Calculated properties

PBEsol + transition-state theory with r2SCAN vibrations predicts that Al₂Ti in Cmmm, #65 (off-stoichiometric with 0.2 at% extra Ti, axes chosen so that a < b) (remark: the same calculation in r2SCAN missed its lab check on diffusion in compounds; a lower path may exist) has a diffusion activation energy Q of Ti along [010] for net transport, not tracer diffusion, at 300 °C of 3.01 eV, a log10 D_Ti (cm²/s) at 100 °C, ∥ b, net transport, not tracer of -44.3, a log10 D_Ti (cm²/s) at 300 °C, ∥ b, net transport, not tracer of -30.1 and a log10 D_Ti (cm²/s) at 400 °C, ∥ b, net transport, not tracer of -26.2.
PBEsol + transition-state theory with r2SCAN vibrations gives TiSi₂ in Cmcm, #63 (0.2 at% Si above stoichiometry) (remark: the same calculation in r2SCAN missed its lab check on diffusion in compounds; leaves out a mechanism that could be faster; a lower path may exist) an activation energy for net-transport (not tracer) diffusion of Ti along the a axis at 300 °C of 3.85 eV, a lg D of Ti parallel to a at 100 °C, mass-transport diffusivity rather than tracer diffusivity, D in cm² s⁻¹ of -52.5, a lg D of Ti parallel to a at 300 °C, mass-transport diffusivity rather than tracer diffusivity, D in cm² s⁻¹ of -34.4 and a lg D of Ti parallel to a at 400 °C, mass-transport diffusivity rather than tracer diffusivity, D in cm² s⁻¹ of -29.4.